Simulation summary

Compound & Functional & Remark & log10 of the doping limit in cm⁻³ \\
\hline
(Li, S)-codoped ZnTe (10^20.7 and 10^19.5 cm⁻³, respectively) grown at 1000 °C and an anion share of 1 & VASP (PBEsol) & in holes, at the solubility limit & 20.47 \\
10^18.9 cm⁻³ B-doped silicon grown at a temperature of 1050 °C & VASP (PBEsol) & in holes, at the solubility limit & 20.00 \\
CuGaSe2, doped with 10^16 cm⁻³ P, grown at 950 °C with anion share 0.5 and copper share 1 & our DFT code (r2SCAN) & in holes, at the solubility limit & 20.73 \\
CdTe grown at 1000 °C (anion share 0.65) with P at a doping level of 10^17.75 cm⁻³ & VASP (PBEsol with hybrid band edges) & in holes, at the solubility limit & 18.10 \\